Ce2NCl3 (010) in Ibam, outermost layer Cl, subsurface Ce by r²SCAN+U → surface energy 0.30 J/m2